Compound & Space group & Functional & Volume [Å³/atom] \\
\hline
Ca$_3$AgIn$_2$ & #123 & PET-OMAD-S (machine-learned potential) & 26.3 \\
Ge4Si & C2/m & PET-OMat-S (machine-learned potential) & 23.1 \\
Gd$_3$Ag$_3$SiGe$_2$ & #174 & SevenNet-0 (machine-learned potential) & 21.3 \\
Zr2Fe8Si3Ge & Amm2 & DFT (PBEsol) & 12.4 \\
W$_2$Al$_5$ & #127 & r²SCAN+D3(BJ)-ATM & 16.1 \\
AuAg$_3$ & #63 & DFT (PBEsol) & 16.7 \\
Sc$_2$Se$_3$ (scandium(III) selenide) & #70 & DFT (r2SCAN) & 24.3 \\
ZrTiNb$_2$N$_4$ & #156 & r²SCAN+D3(BJ)-ATM & 10.6 \\